First-principles data

Calculations on Sn substituting for As (site 4 of 4) in In2Ga3AlAs6 in Pmm2 (1 in 12) with LDA (remark: doubtful: it includes the strain energy of another functional's geometry) yield an energy of substitution of 1.22 eV. With PET-OMat-S (machine-learned potential), we obtain for Si substituting for P (8-fold site) in Sr3Cd2P4 in C2/m (1 in 16) an energy of substitution of 1.30 eV.